Density: theory against experiment

MgScO(BO3) (Pnma). Measurements give 3.325 g/cm³ (warwickite, X-ray diffraction). Calculations give 3.35 g/cm³ with DFT-r2SCAN and 3.39 g/cm³ with r2SCAN+rVV10.

Li2MoO3(TeO3) (P21/c). Experiment gives 4.548 g/cm³ (X-ray density, X-ray structure determination). Calculations give 4.53 g/cm³ with DFT-r2SCAN.

NaIO3 (Pnma). Experiment gives 4.277 g/cm³ (orthorhombic) and 4.4 g/cm³ (orthorhombic). Calculations give 4.6 g/cm³ with r2SCAN+rVV10, 4.45 g/cm³ with DFT-r2SCAN, 4.311 g/cm³ with DFT-HSE06 and 4.12 g/cm³ with DFT-PBE.

GdF3 (Pnma). In the lab it is 7.05 g/cm³, 7.047 g/cm³ (orthorhombic YF3 type, X-ray density, X-ray diffraction) and 7 g/cm³ (293 K). Calculations give 7.18 g/cm³ with DFT-PBEsol and 7.08 g/cm³ with DFT-r2SCAN.

rhombohedral In2O3. Experiment gives 7.3115 g/cm³ (α, corundum) and 7.31 g/cm³ (rhombohedral, calculated from the unit cell). Calculations give 6.96 g/cm³ with DFT-PBE, 7.23 g/cm³ with DFT-r2SCAN, 7.45 g/cm³ with DFT (LDA), 7.27 g/cm³ with DFT-HSE06 and 7.213 g/cm³ with DFT-PBEsol.

zircon-type PuSiO4. Experiment gives 7.366 g/cm³ (α, tetragonal). Calculations give 7.39 g/cm³ with DFT-r2SCAN.

PH4I (P4/nmm). In the lab it is 2.818 g/cm³ (298 K). Calculations give 2.904 g/cm³ with HSE06+D3 and 2.98 g/cm³ with r2SCAN+rVV10.

Li2CeP2 (P-3m1). Experiment gives 3.41 g/cm³ (anti-Ce2O2S (La2O3) type). Calculations give 3.64 g/cm³ with r2SCAN+rVV10 and 3.61 g/cm³ with DFT-r2SCAN.

1T-RhTe2. In the lab it is 8.26 g/cm³ (X-ray density). Calculations give 8.4 g/cm³ with vdW-DF-cx, 8.487 g/cm³ with DFT-PBEsol, 7.993 g/cm³ with DFT-PBE, 8.2 g/cm³ with rev-vdW-DF2 and 8.02 g/cm³ with DFT-r2SCAN.

defect chalcopyrite ZnGa2Te4. In the lab it is 5.67 g/cm³ (defect chalcopyrite, structure assignment uncertain) and 5.5 g/cm³. Calculations give 5.369 g/cm³ with DFT-PBE, 5.51 g/cm³ with DFT-r2SCAN, 5.734 g/cm³ with DFT-PBEsol, 5.48 g/cm³ with DFT-HSE06 and 5.64 g/cm³ with r2SCAN+rVV10.

tetragonal SrC2. In the lab it is 3.19 g/cm³ (pycnometry), 3.26 g/cm³ (X-ray density), 3.2 g/cm³ (tetragonal) and 3.285 g/cm³ (X-ray). Calculations give 3.2 g/cm³ with DFT-PBE, 3.229 g/cm³ with DFT-HSE06, 3.231 g/cm³ with DFT-r2SCAN and 3.337 g/cm³ with DFT-PBEsol.

hexagonal Co2Ge. Experiment gives 8.91 g/cm³ (hexagonal, theoretical). Calculations give 9.121 g/cm³ with DFT-PBE, 9.506 g/cm³ with DFT-PBEsol, 9.16 g/cm³ with DFT-r2SCAN and 9.27 g/cm³ with r2SCAN+rVV10.

ZnIn2Te4 (I-4). In the lab it is 5.83 g/cm³ (defect chalcopyrite) and 5.82 g/cm³ (direct experimental density, not x-ray). Calculations give 5.428 g/cm³ with DFT-PBE, 5.55 g/cm³ with DFT-HSE06, 5.56 g/cm³ with DFT-r2SCAN, 5.838 g/cm³ with DFT-PBEsol and 6.022 g/cm³ with DFT (LDA).

CO (P213). Measurements give 1.05 g/cm³ (solid, corrected to 0 K) and 1.028 g/cm³ (α, 21 K). Calculations give 1.16 g/cm³ with r2SCAN+rVV10 and 1.164 g/cm³ with rVV10.

Co2Al5 (P63/mmc). In the lab it is 4.329 g/cm³ (X-ray). Calculations give 4.45 g/cm³ with DFT-r2SCAN, 4.339 g/cm³ with DFT-PBE, 4.46 g/cm³ with revTPSS and 4.45 g/cm³ with DFT-PBEsol.

Hg3Te2Cl2 (I213). Experiment gives 7.12 g/cm³ (powder). Calculations give 7.021 g/cm³ with DFT-HSE06, 7.79 g/cm³ with HSE06+D3, 7.28 g/cm³ with DFT-r2SCAN, 6.8 g/cm³ with DFT-PBE and 7.55 g/cm³ with r2SCAN+D3.